r2SCAN molecular dynamics run on monolayer of MoS2, then modified (added H: 1.4 per nm²), recoil ejection of SH from the surface, kick along the outward normal to the group SH as a whole, which has 3 S-Mo bonds to the surface and whose S lies 1.06 Å below the highest atom, 1.40 nm² cell at 0 K, one trajectory after a recoil of 3.371 eV finished: maximum restoring force on SH = 2.20 eV/Å, height gain of the SH at peak restoring force = 0.570 Å, θ of ejected SH (from the normal, on clearing the surface) = 16 °, E_trans,∥(SH) on clearing the surface = 0.02 eV, KE_rot + KE_vib of SH as it clears the surface = 0.09 eV, slab kinetic energy at the moment of SH escape = 0.39 eV